crystal, space group, case, theory, remark, result
trigonal BaNbO6V, P3, -, DFT (r2SCAN), signs depend on the cell's orientation, ionic Pockels tensor component r51^ion 3.89 pm/V; ionic Pockels tensor component r11^ion -2.19 pm/V; ionic Pockels tensor component r22^ion 1.55 pm/V; ionic Pockels tensor component r13^ion 1.03 pm/V; ionic Pockels tensor component r41^ion 0.32 pm/V; ionic Pockels tensor component r33^ion 1.28 pm/V
tetragonal FLaO, P4/nmm, -, DFT (r2SCAN), -, ε(0) 14.2
tetragonal CuGaGeS4, I-4, -, DFT (r2SCAN), -, most intense Raman peak 314 1/cm; area fraction of the most intense Raman line in per cent 41; scattering efficiency of the strongest Raman line 5500 ×10⁻⁹ per cm per sr; Raman scattering efficiency dS/dΩ summed over all modes 14000 ×10⁻⁹ per cm per sr; mean ε∞ 7.03
monoclinic Na2O11Si4Zr, C2/c, -, DFT (r2SCAN), -, formation enthalpy -3.01 eV per atom
NbS2Br2, P-1, holes, HSE06 + SOC, -, S at carrier concentration 1e+18 cm⁻³ and T = 900 K 753 μV/K; S at carrier concentration 1e+19 cm⁻³ and T = 900 K 554 μV/K; S at carrier concentration 1e+20 cm⁻³ and T = 900 K 356 μV/K; S at carrier concentration 1e+21 cm⁻³ and T = 900 K 152 μV/K
tetragonal Ba2HfSe4, I4/mmm, hole carriers, HSE06 + SOC, -, (PF/τ)_max (300 K) 20 ×10¹⁰ W/(m K² s); (PF/τ)_max (600 K) 44 ×10¹⁰ W/(m K² s); (PF/τ)_max (900 K) 53 ×10¹⁰ W/(m K² s)
cubic Cs2H6Pt, Fm-3m, -, DFT (r2SCAN), -, electron Fröhlich parameter αe 5.65; dimensionless Fröhlich hole–phonon coupling constant 10.0; mean energy of the longitudinal polar phonons 20 meV
monoclinic Ba2CuF7, C2/c, -, DFT (r2SCAN), -, ε∞ 2.79; ionic permittivity 8.97; index of refraction (n) 1.67; Δn 0.230; sub-gap reflectivity R 0.063; electronic polarisability 14.1 Å³ per formula unit
orthorhombic NNaO2, Imm2, -, DFT (r2SCAN), -, one-dimensional rms displacement of Na atoms at 0 K 0.070 Å; one-dimensional rms displacement of N atoms at 0 K 0.072 Å; one-dimensional rms displacement of O atoms at 0 K 0.077 Å
Sm3AgSiS7, P63, -, DFT (r2SCAN), -, most intense Raman peak 395 1/cm; area fraction of the most intense Raman line in per cent 24; scattering efficiency of the strongest Raman line 370 ×10⁻⁹ per cm per sr; Raman scattering efficiency dS/dΩ summed over all modes 1500 ×10⁻⁹ per cm per sr; mean ε∞ 6.84
trigonal B2F2O3Pb, P31m, -, DFT (r2SCAN), -, u_rms of F along c at 298 K 0.085 Å; F RMS displacement ⊥ c at 298 K 0.094 Å
trigonal ordered Rb0.5Na0.5PbAs, P3m1, for T = 300 K, r²SCAN+rVV10, -, median phonon MFP for thermal transport 16 nm; median speed of heat-carrying phonons 1.3 km/s; median lifetime of heat-carrying phonons 11 ps